Computed values

[r2SCAN+rVV10] CoNiSi4 [P4/mmm], Au substituting for Ni, 1 in 4 (remark: doubtful: it includes the strain energy of another functional's geometry): substitution energy = 2.53 eV